Computed values

When Hf (Fm-3m) is calculated with DFT-PBE (remark: doubtful), the mean Fermi velocity is 4.481 10⁵ m/s. When orthorhombic PtRuMn2As2 (Pmn21) is calculated with DFT-PBEsol, the density of states within about 0.4 eV of the Fermi level is 0.506 states/eV per atom, the spin polarisation near the Fermi level is -13.27 % and the largest spin moment on one atom is 3.216 μB. When tetragonal ordered ZnSe0.5S0.5 (P-4m2) ((001) in-plane biaxial strain of -1%) is calculated with GW (G0W0 from PBE), the computed band gap is 2.7 eV. When hexagonal InAg2 (P63/mmc) is calculated with DFT-PBEsol, the density of states within about 0.2 eV of the Fermi level is 0.227 states/eV per atom. When orthorhombic BaTiO3 (barium titanate) (Amm2) ((001) in-plane biaxial strain of -3%) is calculated with GW (G0W0 from PBE), the computed smallest direct gap is 4.294 eV. Measurements on unstrained BaTiO3 (tetragonal, P4mm) find a smallest direct gap of 3.05 eV (single crystal, 298 K, from k^2 extrapolation, optical absorption edge). We ran DFT-PBE on monoclinic SnGe4SiN8 (C2/m) ((010) in-plane biaxial strain of +1.2%) and found that its hole mass (harmonic mean over directions) is 0.785 m_e, its energy relative to the unstrained cell is 4.034 meV/atom and its mean in-plane stress, positive in tension is 5.598 GPa. When orthorhombic SnTiS4 (Imma) (pressure: 4 GPa) is calculated with DFT-PBEsol, the longest distance from Sn to its first shell of neighbours is 2.569 Å and the change in volume is -7.604 %. We ran PET-OMAD-S (machine-learned potential) on orthorhombic AlGaInP3 (Imm2) ((001) in-plane biaxial strain of +3%) and found that its volume is 22 Å³/atom. When t-tellurium ((0001) in-plane biaxial strain of +0.8%) is calculated with PET-MAD-S 1.6+D3(BJ) (machine-learned potential), the energy relative to the unstrained cell is 0.319 meV/atom and the mean in-plane stress, positive in tension is 0.181 GPa. We ran DFT-PBEsol on AlB2-type yttrium diboride and found that its bulk modulus is 173 GPa. We ran rev-vdW-DF2 on rhombohedral GeSi2N4 (R3m) and found that its computed band gap is 2.5 eV. When CdZnTe2 (P-4m2) is calculated with DFT-PBE, the volume is 33 Å³/atom. We ran DFT-PBEsol on rhombohedral SnMn3P (R-3m) (remark: doubtful: it includes the strain energy of another functional's geometry) and found that its energy of formation is 0.1 eV/atom. We ran PET-OMAD-S (machine-learned potential) on BaYCu2O5 (P4/mmm) (-2.25% biaxial strain in the (001) plane) and found that its energy relative to the unstrained cell is 13.41 meV/atom and its mean in-plane stress, positive in tension is -7.922 GPa. We ran DFT-r2SCAN on orthorhombic ordered Hf0.5Ti0.5Si (Cmmm) and found that its density of states within about 0.2 eV of the Fermi level is 0.493 states/eV per atom. We ran PBE+D3(BJ) on hexagonal MgI2 (magnesium iodide) (P63mc) and found that its computed band gap is 3.4 eV.